Simulation summary

Task: estimate the PBEsol result for gamma-silicon nitride (space group Fd3̄m) ([001] axis strained uniaxially by +1.6%).
Answer: energy relative to the unstrained structure 2.798 meV/atom and uniaxial stress σ (positive in tension) 6.817 GPa

Task: estimate the PET-OMAD-S (machine-learned potential) result for epsilon1-copper germanide (space group Pmmn) (biaxially strained by +1% in the (010) plane).
Answer: energy relative to the unstrained structure 1.257 meV/atom and average in-plane stress (tensile positive) 1.616 GPa

Task: estimate the PET-OMat-S (machine-learned potential) result for gallium aluminum nitride (GaAlN₂) (space group R3m) ([112̄0] axis strained uniaxially by +1%).
Answer: energy relative to the unstrained structure 1.080 meV/atom and uniaxial stress σ (positive in tension) 2.992 GPa

Task: estimate the rVV10 result for In₂GaTeSe₂ (space group P3m1) ([112̄0] axis strained uniaxially by -1.6%).
Answer: energy relative to the unstrained structure 1.306 meV/atom and uniaxial stress σ (positive in tension) -0.857 GPa